Computed values

Ni4InBi (space group P-6m2), at 8 GPa
functional: rSCAN
N(E) within ~0.2 eV of EF: 0.593 states/eV per atom

ScP2S4I (space group P4/mmm, No. 123), at 1.5 GPa
functional: SCAN
N(E) within ~0.2 eV of EF: 0.261 states/eV per atom

B2NAs (space group R3m), on the lattice of B2NP
functional: AM05
N(E) within ~0.2 eV of EF: 0.084 states/eV per atom

La2Sb (space group I4/mmm), -2% biaxial strain in the (001) plane
functional: BLYP
N(E) within ~0.2 eV of EF: 1.381 states/eV per atom

PtTaS4 (space group P2/m, No. 10)
functional: GGA-PBEsol
N(E) within ~0.2 eV of EF: 0.551 states/eV per atom

Ag2Li3F5 (space group I4/mmm)
functional: LDA
remark: doubtful
N(E) within ~0.2 eV of EF: 0.204 states/eV per atom

Ti2PtPdSi4 (space group Pm), at 7.5 GPa
functional: revTPSS
N(E) within ~0.2 eV of EF: 0.395 states/eV per atom

InAuNi (space group P6_3/mmc, No. 194), at the lattice parameters of NiCoIn
functional: GGA-PBEsol
N(E) within ~0.2 eV of EF: 0.403 states/eV per atom
maximum atom-resolved spin moment: 0.000 μ_B

AlIrCoTi (space group Pmmm, No. 47), biaxially strained by +2% in the (010) plane
functional: GGA-PBEsol
remark: doubtful
N(E) within ~0.2 eV of EF: 0.481 states/eV per atom

RhCo2 (space group C2/m), -2% uniaxial strain along [010]
functional: LDA
N(E) within ~0.2 eV of EF: 1.647 states/eV per atom
degree of spin polarisation around EF: -5.55 %
maximum atom-resolved spin moment: 1.508 μ_B

AlB2-type TaB2 (space group P6/mmm)
functional: GGA-PBE
N(E) within ~0.2 eV of EF: 0.339 states/eV per atom
mean Fermi velocity ⟨vF⟩: 8.590 10⁵ m/s

WN (space group P63mc), started as wurtzite
functional: r²SCAN
N(E) within ~0.2 eV of EF: 0.645 states/eV per atom
mean Fermi velocity ⟨vF⟩: 4.123 10⁵ m/s

Sr2IrNiO6 (space group I4/m)
functional: LDA
remark: doubtful
N(E) within ~0.2 eV of EF: 1.174 states/eV per atom
degree of spin polarisation around EF: 5.53 %

MoCl (space group R-3m, No. 166)
functional: vdW-DF-C09
N(E) within ~0.2 eV of EF: 1.034 states/eV per atom
mean Fermi velocity ⟨vF⟩: 2.335 10⁵ m/s

FeCoPtNi (space group Pmmm)
functional: rVV10
N(E) within ~0.2 eV of EF: 0.665 states/eV per atom
mean Fermi velocity ⟨vF⟩: 3.565 10⁵ m/s
degree of spin polarisation around EF: -46.14 %
maximum atom-resolved spin moment: 2.862 μ_B

Ta3CN2 (space group Amm2, No. 38)
functional: GGA-PBEsol
N(E) within ~0.2 eV of EF: 0.223 states/eV per atom